| Compound | System | Theory | Remark | Result |
|---|---|---|---|---|
| InGaZnO4 in the amorphous phase | O atom (bonded to 1 In, 1 Ga and 2 Zn; 3.15 Å from the defect) at an O vacancy (charge 0; the missing O was bonded to 1 In, 1 Ga and 1 Zn; nearest metals In at 1.4 Å, Ga at 1.6 Å, Zn at 2.3 Å, Zn at 2.8 Å and Zn at 3.0 Å) | HSE06 on r2SCAN geometries | such values missed their lab check; a learned potential made the glass; the sign means little, as η is near 1 | ¹⁷O quadrupolar coupling constant C_Q -4.17 MHz |
| amorphous In-Ga-Zn oxide (In:Ga:Zn = 1:1:2) | O atom (bonded to 1 In and 3 Zn; 3.11 Å from the defect) at interstitial H (charge +1; as a hydroxyl; nearest metals Zn at 2.3 Å, In at 2.5 Å, Zn at 2.6 Å, In at 2.7 Å and Zn at 3.2 Å) | DFT-r2SCAN | such values missed their lab check; a learned potential made the glass | ¹⁷O quadrupolar coupling constant C_Q -1.37 MHz; asymmetry parameter η of the electric field gradient tensor 0.71 |
| amorphous multicomponent oxide with In, Ga and Zn cations in a mole ratio of 3:2:1 | O atom (bonded to 1 In, 1 Ga and 1 Zn; 2.43 Å from the defect) at an O vacancy holding one H (charge +1; as H on metal; the missing O was bonded to 2 In and 1 Zn; nearest metals In at 1.9 Å, Zn at 2.3 Å, In at 2.6 Å, Ga at 2.9 Å and Ga at 3.3 Å) | HSE06 on r2SCAN geometries | such values missed their lab check; a learned potential made the glass; includes a lasting rearrangement of the glass | ¹⁷O quadrupolar coupling constant C_Q 5.84 MHz |
| In-Zn-O in the amorphous phase (In:Zn at. ratio 1:5) | O atom (bonded to 2 In and 1 Zn; to 3 In and 1 Zn without the defect; 2.91 Å from the defect) at an O vacancy (charge +2; the missing O was bonded to 3 In and 2 Zn; nearest metals In at 2.5 Å, In at 2.5 Å, Zn at 2.5 Å, In at 2.6 Å and Zn at 2.7 Å) | DFT-r2SCAN | such values missed their lab check; a learned potential made the glass; the sign means little, as η is near 1 | ¹⁷O quadrupolar coupling constant C_Q -4.74 MHz; asymmetry parameter η of the electric field gradient tensor 0.90 |
| amorphous multicomponent oxide with In, Ga and Zn cations in a mole ratio of 2:1:3 | O atom (bonded to 2 In and 2 Zn; 3.10 Å from the defect) at interstitial H (charge -1; as H on metal; nearest metals In at 1.7 Å, Ga at 2.6 Å, Zn at 2.7 Å, Ga at 2.8 Å and Zn at 3.1 Å) | HSE06 on r2SCAN geometries | such values missed their lab check; a learned potential made the glass; usually not the lowest form at this charge; includes a lasting rearrangement of the glass | ¹⁷O quadrupolar coupling constant C_Q 2.55 MHz |
| amorphous In-Ga-Zn oxide (In:Ga:Zn = 1:1:4) | O atom (bonded to 4 Zn; to 3 Zn without the defect; 2.50 Å from the defect) at interstitial H (charge -1; as H on metal; nearest metals Zn at 1.7 Å, In at 1.9 Å, Zn at 2.5 Å, In at 2.9 Å and Zn at 3.2 Å) | LAK on r2SCAN geometries | such values missed their lab check; a learned potential made the glass; usually not the lowest form at this charge | ¹⁷O quadrupolar coupling constant C_Q 3.55 MHz |
| Ga-Zn-O in the amorphous phase (Ga:Zn at. ratio 2:1) | O atom (bonded to 1 Ga and 3 Zn at 1.96 to 2.02 Å), quenched structure 2, no defects | r2SCAN with semicore states | such values missed their lab check; a learned potential made the glass | ¹⁷O quadrupolar coupling constant C_Q 3.29 MHz |
| amorphous multicomponent oxide with In, Ga and Zn cations in a mole ratio of 2:1:1 | O atom (of a hydroxyl; neighbours In at 2.17 Å (which has 6 O), In at 2.25 Å (6 O), In at 2.29 Å (6 O); H at 0.967 Å; 0.97 Å from the defect) at interstitial H (charge +1; as a hydroxyl; nearest metals In at 2.7 Å, In at 2.7 Å, In at 2.8 Å, In at 3.2 Å and Ga at 3.4 Å) | DFT-r2SCAN | such values missed their lab check; a learned potential made the glass | ¹⁷O quadrupolar coupling constant C_Q -6.71 MHz; asymmetry parameter η of the electric field gradient tensor 0.47 |
| amorphous multicomponent oxide with In, Ga and Zn cations in a mole ratio of 5:1:6 | O atom (bonded to 2 In and 2 Zn; 2.53 Å from the defect) at interstitial H (charge -1; as a hydroxyl; nearest metals Zn at 2.3 Å, In at 2.6 Å, In at 2.8 Å, Zn at 2.9 Å and In at 2.9 Å) | DFT-r2SCAN | such values missed their lab check; a learned potential made the glass; it may ionize in a larger cell; metals trap two of the electrons, and in HSE06 such forms are almost never as stable as charge +1 | ¹⁷O quadrupolar coupling constant C_Q 1.57 MHz; asymmetry parameter η of the electric field gradient tensor 0.70 |
| amorphous multicomponent oxide with In, Ga and Zn cations in a mole ratio of 2:2:1 | O atom (bonded to 3 In and 1 Ga; 2.75 Å from the defect) at interstitial H (charge -1; as H on metal; nearest metals In at 1.9 Å, In at 2.0 Å, Ga at 2.6 Å, Ga at 3.1 Å and In at 3.1 Å) | LAK on r2SCAN geometries | such values missed their lab check; a learned potential made the glass; usually not the lowest form at this charge; the sign means little, as η is near 1 | ¹⁷O quadrupolar coupling constant C_Q -2.52 MHz |
| amorphous multicomponent oxide with In, Ga and Zn cations in a mole ratio of 2:1:2 | O atom (bonded to 3 In; 2.94 Å from the defect) at interstitial H (charge -1; as H on metal; nearest metals Zn at 1.6 Å, Ga at 1.8 Å, In at 3.0 Å, Zn at 3.5 Å and In at 3.5 Å) | HSE06 on r2SCAN geometries | such values missed their lab check; a learned potential made the glass; usually not the lowest form at this charge; includes a lasting rearrangement of the glass | ¹⁷O quadrupolar coupling constant C_Q 5.88 MHz |
| In-Zn-O in the amorphous phase (In:Zn at. ratio 1:3) | O atom (bonded to 2 In and 2 Zn; 2.60 Å from the defect) at interstitial H (charge -1; as H on metal; nearest metals In at 2.0 Å, In at 2.1 Å, Zn at 2.4 Å, Zn at 2.6 Å and Zn at 2.7 Å) | HSE06 on r2SCAN geometries | such values missed their lab check; a learned potential made the glass; usually not the lowest form at this charge | ¹⁷O quadrupolar coupling constant C_Q 1.70 MHz |